DFT results

We ran PBEsol on PbFe4As (P4mm, #99) and found that its net magnetic moment μ is 1.53 μB/atom.

When the neutral V_Cd defect in PbCdNa2 (F-43m, #216) (supercell size: 32 atoms) is calculated with r²SCAN, the DOS within ~0.4 eV of E_F is 0.210 states/eV per atom.

We ran LDA on a (111) slab of NiSi2 (Fm-3m, #225) (18.7 Å thick layer) (remark: doubtful: it includes the strain energy of another functional's geometry) and found that its surface energy γ is 1.41 J m-2.

When ordered LuSe0.25S0.75 (Pm-3m, #221) is calculated with PBE, the volume is 20.3 Å^3/atom.

When the Ga_C defect in LiC (Immm, #71) (1 out of 16) is calculated with PW91, the cell spin magnetic moment is 1 μ_B and the largest atomic spin magnetic moment is 0.401 μ_B.

When Au substituting for Mg (site 3 of 3) in Mg7ZnO8 (Cmmm) (14.3% Au) is calculated with PBEsol, the theoretical gap between the highest occupied and lowest unoccupied levels is 0.000 eV.

When a (110) slab of AlCoNi (F-43m, #216) (3.9 Å thick layer) is calculated with LDA (remark: doubtful: it includes the strain energy of another functional's geometry), the surface energy γ is 1.81 J m-2.

We ran r2SCAN+D3(BJ) on Bi3SbS2TeSe3 (Cm, #8) and found that its orientationally averaged effective hole mass (harmonic average) is 0.299 m0 and its ΔH_mix relative to Bi3SbS2Te4 (Cm) and Bi3SbS2Se4 (Cm) is -10.57 meV/atom.

When the neutral Ge_Zn defect in a sheet of ZnGeCl6 (supercell size: 32 atoms) is calculated with PBE, the electron affinity (EA) is 5.18 eV.

When a (001) slab of ordered Sn0.5Ge0.5O2 (P2/c, #13) (7.6 Å thick layer) is calculated with PBE, the mean nearest-neighbour distance is 1.901 angstrom, the extent of the slab's atomic coordinates along the surface normal is 7.030 angstrom and the closest atom–atom distance is 1.800 angstrom.

We ran optB88-vdW on the (010) surface of GeSi2N4 (P21/m) (5.9 Å film) and found that its electron affinity (EA) is 4.73 eV.

When a sheet of CdHgBr4 (C2/m) (1 layer) is calculated with PBEsol+D3(BJ) (remark: doubtful), the orientationally averaged effective hole mass (harmonic average) is 0.829 m0.